Calculated properties

pre-reaction complex of the gas-phase insertion MoOCl3 + SiH2 → MoO(SiH2Cl)Cl2, spin multiplicity 2 by ωB97X-D3(BJ) => entropy at 298 K and 1 bar relative to the separated reactants -150.3 J/(mol K), Cl-Si distance (additional bond between the two reactants) 2.79 Å, Cl-Si Mayer bond order (additional bond between the two reactants) 0.28, total Hirshfeld charge on the first reactant's atoms -0.13 e, net spin population on the first reactant's atoms 0.18
Be2Ta3 (P4/mbm), DFT-r2SCAN optimised crystal structure by PBEsol + Boltzmann transport with a constant mean free path (remark: the same calculation in r2SCAN missed its lab check) => apparent carrier density from the size of the mean Hall coefficient at 295 K 3.70 ×10²² cm⁻³, Hall mobility at 295 K per nm of mean free path 1.79 cm²/(V s)
HfIrGe (Pnma), r2SCAN structure, axes b < a < c by DFT-r2SCAN => ballistic conductance per area (across the (001) plane) 0.438 ×10¹⁵ S/m², ballistic conductance per area (across the (100) plane) 0.357 ×10¹⁵ S/m², ballistic conductance per area (across the (010) plane) 0.380 ×10¹⁵ S/m², ballistic conductance per area (across the (110) plane) 0.366 ×10¹⁵ S/m², ballistic conductance per area (across the (101) plane) 0.409 ×10¹⁵ S/m², ballistic conductance per area (across the (011) plane) 0.410 ×10¹⁵ S/m²
gas-phase protolysis Pt(MeCp)(CH3)3 + H2O2 → Pt(MeCp)(CH3)2(OOH) + CH4 by transition-state theory with Eckart tunneling on PW6B95-D3(BJ)//ωB97X-D3(BJ) (remark: the same calculation in ωB97M-V missed its lab check on rates) => log10 of the rate constant in cm³ molecule⁻¹ s⁻¹ (100 °C, high-pressure limit) -37.8, log10 of the rate constant in cm³ molecule⁻¹ s⁻¹ (200 °C, high-pressure limit) -33.1, log10 of the rate constant in cm³ molecule⁻¹ s⁻¹ (300 °C, high-pressure limit) -29.9, log10 of the rate constant in cm³ molecule⁻¹ s⁻¹ (400 °C, high-pressure limit) -27.6